Computed values

Cu₃AuZn₆ (P2₁/m, no. 11)
functional: r²SCAN
D(E_F) with spin-orbit interaction: 0.24 per eV per atom

Li₂LaPaTe₄ (P2/m, no. 10)
functional: r²SCAN+rVV10
D(E_F) with spin-orbit interaction: 0.51 per eV per atom

Sr2Ir2InSn3 (Cm)
functional: r²SCAN
D(E_F) with spin-orbit interaction: 0.43 per eV per atom

Tb₃Tl₅ (Cmcm, no. 63)
functional: r²SCAN
D(E_F) with spin-orbit interaction: 0.47 per eV per atom

AmPdH₃ (Pm3̄m, no. 221)
functional: r²SCAN
D(E_F) with spin-orbit interaction: 0.74 per eV per atom

LaTh₄Se₅ (C2/m, no. 12)
functional: r²SCAN+rVV10
D(E_F) with spin-orbit interaction: 0.65 per eV per atom

Y2BiP (R-3m)
functional: r²SCAN+rVV10
D(E_F) with spin-orbit interaction: 0.19 per eV per atom

Hf₂TiSi₂ (P4/mbm, no. 127)
functional: r²SCAN
D(E_F) with spin-orbit interaction: 0.38 per eV per atom
E_coh (SOC): 6.04 eV per atom

GaGePo (R3̄m, no. 166)
functional: r²SCAN+rVV10
D(E_F) with spin-orbit interaction: 0.006 per eV per atom

Ti6RhBi2 (P-62m)
functional: r²SCAN
D(E_F) with spin-orbit interaction: 0.46 per eV per atom

Mg₂RuPt₉ (P4/mmm, no. 123)
functional: r²SCAN
D(E_F) with spin-orbit interaction: 0.77 per eV per atom
E_coh (SOC): 5.05 eV per atom

HfTiCoRh (F4̄3m, no. 216)
functional: r²SCAN
D(E_F) with spin-orbit interaction: 0.65 per eV per atom
E_coh (SOC): 5.72 eV per atom

HfNi₁₄Ga (P4/mmm, no. 123)
functional: r²SCAN
D(E_F) with spin-orbit interaction: 1.08 per eV per atom

SrCaSn₃ (Cmcm, no. 63)
functional: r²SCAN
D(E_F) with spin-orbit interaction: 0.29 per eV per atom

Hf₂PdAl₈ (P4/mmm, no. 123)
functional: r²SCAN
D(E_F) with spin-orbit interaction: 0.35 per eV per atom

YAg₂Sb₂ (Cmcm, no. 63)
functional: r²SCAN
D(E_F) with spin-orbit interaction: 0.28 per eV per atom

FeAuZn₆ (P4/mmm, no. 123)
functional: r²SCAN
D(E_F) with spin-orbit interaction: 0.37 per eV per atom

Pt₂AgB (Cmcm, no. 63)
functional: r²SCAN
D(E_F) with spin-orbit interaction: 0.23 per eV per atom

W4Co2C (Fd-3m)
functional: r²SCAN
D(E_F) with spin-orbit interaction: 0.48 per eV per atom
E_coh (SOC): 6.74 eV per atom

HoCuSb2 (P4/nmm)
functional: r²SCAN
D(E_F) with spin-orbit interaction: 0.31 per eV per atom

Mg₂Ir₅SnSi₂ (P4/mbm, no. 127)
functional: r²SCAN
D(E_F) with spin-orbit interaction: 0.25 per eV per atom

Mg₂RhPt₃Si₄ (P4̄m2, no. 115)
functional: r²SCAN
D(E_F) with spin-orbit interaction: 0.32 per eV per atom
E_coh (SOC): 4.98 eV per atom

MnSb₃(PO₄)₄ (Pm, no. 6)
functional: r²SCAN+U
D(E_F) with spin-orbit interaction: 0.15 per eV per atom

Ir₃Ga₂B (Pmm2, no. 25)
functional: r²SCAN
D(E_F) with spin-orbit interaction: 0.26 per eV per atom